At the DFT-PBEsol level, phosphorus grain-boundary diffusion along the CSL Σ5 (210)[001] symmetric tilt boundary in face-centred cubic copper (remark: the same calculation in r2SCAN missed its lab check) shows an E_m of the P–vacancy complex on Cu sites, ∥ [001] of 0.89 eV, an E_m of the P–vacancy complex on Cu sites, ∥ [1-20] of 1.04 eV, a migration activation energy E_m of interstitial(cy) P parallel to [001] of 0.74 eV and a migration activation energy E_m of interstitial(cy) P parallel to [1-20] of 1.26 eV.